Formula & Space group & System & Method & Remark & Result \\
\hline
SrGaTaO5 & C2/c & - & HSE06 & - & min. Ga–1NN distance 1.842 Å; longest center-to-vertex distance in the Ga coordination polyhedron 1.845 Å \\
tetragonal ordered In₄.₅Ga₀.₅Pb & P4/mmm & +0.5% (010) biaxial strain & r²SCAN & doubtful: the k-mesh, or the interpolation on it, may be too coarse & min. Ga–1NN distance 3.168 Å; longest center-to-vertex distance in the Ga coordination polyhedron 3.593 Å; lattice strain Δd/d_0 of the (010) planes -0.504 % \\
monoclinic Cu₂Ga₄In & C2/m & - & r²SCAN & - & min. Ga–1NN distance 2.481 Å; longest center-to-vertex distance in the Ga coordination polyhedron 3.106 Å \\